Relaxed structures from a DFT study of B on Al's site next to Sc on Al's site in AlN (P63mc)

They can include metastable forms, forms that only their symmetry keeps from distorting, and reference structures, such as a clean host or a free molecule. Many lattices were held, and may come from another functional. Learned potentials proposed many of the starting structures, and made any amorphous part.

A supercell with the defect (34 Al, 1 B, 36 N and 1 Sc atoms, charge +1, net moment 1 μB), relaxed in r2SCAN:
72
Lattice="-7.7678 -2.6908 -4.9789 7.7678 2.6908 -4.9789 4.6607 -8.0725 4.9789" pbc="T T T"
N 1.543 -0.916 -8.062
N -1.584 -0.858 -8.049
Al -0.034 -1.766 -7.476
N -1.551 -4.503 -5.563
N 4.729 -4.485 -5.555
N -3.112 -1.821 -5.577
N -0.016 -1.783 -5.58
N 3.099 -1.792 -5.575
N 4.645 0.892 -5.559
N 1.571 -4.492 -5.536
Al 1.556 -6.278 -4.964
Al 4.653 -6.28 -4.972
Al -3.095 -3.598 -4.972
Al 0.004 -3.588 -4.989
Al 3.141 -3.586 -4.989
Al -1.573 -0.948 -4.967
Al 1.543 -0.901 -4.979
Al 4.651 -0.907 -4.982
Al 6.184 1.818 -4.976
N -1.486 -6.3 -3.06
N 1.559 -6.251 -3.078
N 4.629 -6.296 -3.055
N 7.74 -6.343 -3.074
N -4.519 -6.225 -3.114
N -3.091 -3.589 -3.08
N 0.003 -3.584 -3.091
N 3.129 -3.58 -3.089
N 6.234 -3.595 -3.077
N -1.551 -0.944 -3.083
N 1.544 -0.895 -3.083
N 4.639 -0.899 -3.088
N 7.641 -0.834 -3.119
Sc 9.325 -1.869 -2.641
Al -3.04 -7.175 -2.475
Al 0.066 -7.174 -2.46
Al 3.055 -7.156 -2.458
Al 6.18 -7.205 -2.477
Al 7.74 -4.563 -2.521
Al -4.644 -4.465 -2.489
Al -1.541 -4.494 -2.504
Al 1.563 -4.461 -2.538
Al 4.667 -4.491 -2.499
Al -3.109 -1.817 -2.476
Al 0.004 -1.803 -2.497
Al 3.096 -1.788 -2.505
Al 6.17 -1.796 -2.482
Al 4.65 0.888 -2.5
N -1.558 -9.854 -0.592
N 6.155 -7.175 -0.577
N -1.557 -4.499 -0.608
N 4.683 -4.497 -0.602
N 7.795 -4.492 -0.627
N 10.859 -4.468 -0.627
N 1.559 -4.218 -0.624
N -0.021 -1.753 -0.602
N 3.107 -1.768 -0.607
N 0.213 -7.158 -0.514
N 2.899 -7.148 -0.514
Al 0.007 -9.028 0.016
Al -1.476 -6.27 0.017
Al 4.594 -6.27 0.02
Al 7.744 -6.285 0.001
Al 6.248 -3.607 0.003
Al -0.091 -3.524 -0.007
Al 3.207 -3.535 -0.003
Al 1.547 -0.893 -0.002
B 1.554 -6.846 0.155
N 1.552 -6.551 1.607
N 4.647 -6.278 1.904
N 7.763 -6.267 1.909
Al 3.137 -7.241 2.457
Al 6.211 -7.175 2.484

A supercell with the defect (34 Al, 1 B, 36 N and 1 Sc atoms, charge +1, net moment 1 μB), relaxed in HSE06:
72
Lattice="-7.7678 -2.6908 -4.9789 7.7678 2.6908 -4.9789 4.6607 -8.0725 4.9789" pbc="T T T"
N 1.543 -0.917 -8.062
N -1.584 -0.857 -8.049
Al -0.035 -1.766 -7.477
N -1.551 -4.503 -5.563
N 4.73 -4.485 -5.555
N -3.111 -1.821 -5.577
N -0.017 -1.783 -5.58
N 3.099 -1.793 -5.575
N 4.645 0.892 -5.558
N 1.571 -4.493 -5.537
Al 1.556 -6.279 -4.963
Al 4.653 -6.281 -4.973
Al -3.096 -3.597 -4.973
Al 0.003 -3.588 -4.99
Al 3.142 -3.586 -4.989
Al -1.574 -0.948 -4.967
Al 1.542 -0.901 -4.979
Al 4.65 -0.907 -4.983
Al 6.184 1.82 -4.976
N -1.484 -6.3 -3.059
N 1.559 -6.251 -3.078
N 4.628 -6.296 -3.054
N 7.74 -6.344 -3.074
N -4.522 -6.228 -3.113
N -3.091 -3.589 -3.08
N 0.003 -3.584 -3.092
N 3.13 -3.58 -3.089
N 6.235 -3.596 -3.077
N -1.551 -0.944 -3.083
N 1.544 -0.895 -3.082
N 4.639 -0.899 -3.088
N 7.643 -0.836 -3.118
Sc 9.325 -1.869 -2.637
Al -3.039 -7.175 -2.475
Al 0.067 -7.175 -2.459
Al 3.054 -7.157 -2.456
Al 6.18 -7.206 -2.477
Al 7.741 -4.564 -2.522
Al -4.644 -4.466 -2.49
Al -1.541 -4.495 -2.505
Al 1.563 -4.46 -2.546
Al 4.668 -4.492 -2.5
Al -3.109 -1.817 -2.476
Al 0.004 -1.803 -2.496
Al 3.096 -1.788 -2.504
Al 6.169 -1.796 -2.483
Al 4.65 0.888 -2.5
N -1.558 -9.853 -0.592
N 6.154 -7.175 -0.576
N -1.557 -4.5 -0.608
N 4.683 -4.498 -0.601
N 7.796 -4.493 -0.627
N 10.858 -4.467 -0.628
N 1.559 -4.211 -0.629
N -0.022 -1.751 -0.601
N 3.108 -1.767 -0.607
N 0.218 -7.157 -0.511
N 2.895 -7.146 -0.51
Al 0.008 -9.029 0.016
Al -1.475 -6.271 0.018
Al 4.593 -6.271 0.021
Al 7.743 -6.285 0.001
Al 6.249 -3.607 0.003
Al -0.096 -3.52 -0.006
Al 3.211 -3.531 -0.002
Al 1.547 -0.893 -0.002
B 1.554 -6.851 0.157
N 1.552 -6.547 1.605
N 4.647 -6.279 1.905
N 7.763 -6.267 1.91
Al 3.136 -7.242 2.456
Al 6.211 -7.175 2.484

A supercell with the defect (34 Al, 1 B, 36 N and 1 Sc atoms, charge +1, net moment 1 μB), relaxed in PBEsol:
72
Lattice="-7.7678 -2.6908 -4.9789 7.7678 2.6908 -4.9789 4.6607 -8.0725 4.9789" pbc="T T T"
N 1.544 -0.915 -8.061
N -1.583 -0.857 -8.047
Al -0.033 -1.766 -7.476
N -1.55 -4.503 -5.561
N 1.573 -4.493 -5.557
N 4.731 -4.486 -5.553
N -3.114 -1.819 -5.578
N -0.017 -1.781 -5.578
N 3.099 -1.793 -5.572
N 4.643 0.892 -5.557
Al 1.555 -6.275 -4.967
Al 4.652 -6.281 -4.971
Al -3.094 -3.6 -4.971
Al 0.009 -3.59 -4.994
Al 3.14 -3.59 -4.994
Al -1.575 -0.942 -4.968
Al 1.543 -0.9 -4.979
Al 4.653 -0.909 -4.982
Al 6.182 1.816 -4.974
N -1.487 -6.3 -3.059
N 4.63 -6.296 -3.055
N 7.741 -6.34 -3.074
N -4.524 -6.227 -3.109
N 1.559 -6.249 -3.081
N -3.092 -3.588 -3.079
N 0.006 -3.587 -3.091
N 3.127 -3.583 -3.089
N 6.234 -3.593 -3.078
N -1.553 -0.942 -3.083
N 1.544 -0.894 -3.082
N 4.639 -0.9 -3.086
N 7.647 -0.836 -3.114
Sc 9.325 -1.872 -2.654
Al -3.042 -7.176 -2.474
Al 0.066 -7.173 -2.46
Al 3.056 -7.155 -2.458
Al 6.181 -7.203 -2.477
Al 7.742 -4.557 -2.52
Al -4.646 -4.466 -2.488
Al -1.542 -4.494 -2.506
Al 1.563 -4.464 -2.515
Al 4.668 -4.491 -2.501
Al -3.111 -1.814 -2.475
Al 0.005 -1.805 -2.498
Al 3.094 -1.791 -2.508
Al 6.172 -1.797 -2.481
Al 4.649 0.888 -2.502
N -1.557 -9.853 -0.592
N 6.154 -7.174 -0.576
N -1.557 -4.5 -0.609
N 4.685 -4.498 -0.603
N 7.796 -4.491 -0.626
N 10.86 -4.469 -0.626
N 1.561 -4.252 -0.605
N -0.02 -1.754 -0.601
N 3.105 -1.77 -0.608
N 0.216 -7.148 -0.516
N 2.896 -7.139 -0.516
Al 0.007 -9.02 0.015
Al -1.473 -6.271 0.015
Al 4.591 -6.271 0.017
Al 7.741 -6.284 0.001
Al 6.247 -3.608 0.004
Al -0.079 -3.536 -0.008
Al 3.198 -3.546 -0.003
Al 1.547 -0.893 -0.001
B 1.554 -6.824 0.146
N 1.552 -6.545 1.603
N 4.647 -6.277 1.904
N 7.762 -6.266 1.91
Al 3.135 -7.236 2.458
Al 6.21 -7.174 2.482

A supercell with the defect (34 Al, 1 B, 36 N and 1 Sc atoms, charge +1, net moment 1 μB), relaxed in RPBE:
72
Lattice="-7.7678 -2.6908 -4.9789 7.7678 2.6908 -4.9789 4.6607 -8.0725 4.9789" pbc="T T T"
N 1.544 -0.917 -8.061
N -1.584 -0.856 -8.048
Al -0.034 -1.766 -7.476
N -1.55 -4.503 -5.561
N 4.731 -4.486 -5.553
N -3.113 -1.819 -5.579
N -0.017 -1.781 -5.578
N 3.098 -1.793 -5.573
N 4.643 0.892 -5.557
N 1.572 -4.491 -5.547
Al 1.555 -6.275 -4.965
Al 4.652 -6.281 -4.972
Al -3.094 -3.599 -4.972
Al 0.007 -3.588 -4.991
Al 3.141 -3.589 -4.991
Al -1.574 -0.942 -4.969
Al 1.543 -0.901 -4.979
Al 4.653 -0.909 -4.983
Al 6.183 1.817 -4.975
N -1.486 -6.3 -3.06
N 1.559 -6.25 -3.08
N 4.63 -6.296 -3.055
N 7.74 -6.342 -3.074
N -4.52 -6.226 -3.111
N -3.091 -3.587 -3.08
N 0.005 -3.586 -3.089
N 3.128 -3.583 -3.087
N 6.235 -3.593 -3.078
N -1.552 -0.943 -3.083
N 1.544 -0.894 -3.082
N 4.638 -0.9 -3.087
N 7.642 -0.834 -3.116
Sc 9.325 -1.871 -2.649
Al -3.04 -7.176 -2.474
Al 0.066 -7.173 -2.461
Al 3.056 -7.155 -2.458
Al 6.18 -7.205 -2.477
Al 7.742 -4.56 -2.52
Al -4.645 -4.465 -2.488
Al -1.542 -4.495 -2.506
Al 1.564 -4.465 -2.52
Al 4.669 -4.491 -2.501
Al -3.11 -1.814 -2.476
Al 0.005 -1.804 -2.498
Al 3.094 -1.79 -2.507
Al 6.17 -1.797 -2.481
Al 4.649 0.889 -2.502
N -1.558 -9.852 -0.593
N 6.154 -7.174 -0.576
N -1.558 -4.501 -0.609
N 4.686 -4.499 -0.603
N 7.797 -4.491 -0.626
N 10.859 -4.468 -0.627
N 1.56 -4.252 -0.607
N -0.02 -1.753 -0.601
N 3.105 -1.769 -0.608
N 0.214 -7.147 -0.517
N 2.898 -7.137 -0.517
Al 0.007 -9.021 0.014
Al -1.473 -6.271 0.015
Al 4.591 -6.272 0.017
Al 7.741 -6.284 0
Al 6.247 -3.608 0.004
Al -0.083 -3.533 -0.009
Al 3.202 -3.544 -0.004
Al 1.547 -0.893 -0.001
B 1.554 -6.829 0.149
N 1.552 -6.548 1.606
N 4.646 -6.277 1.904
N 7.762 -6.266 1.909
Al 3.135 -7.238 2.458
Al 6.21 -7.174 2.482
